Simulation summary

Compound  Symmetry  Case  Functional  ΔE_sub [eV]
SrMo2Si2C  P4/mmm  N substituting for C, 1 in 4  DFT-HSE06  -0.9
Ga₂ZnTi₅  #12  Au on the Zn site (AuZn), sublattice concentration 1/4  DFT-PBEsol  -0.6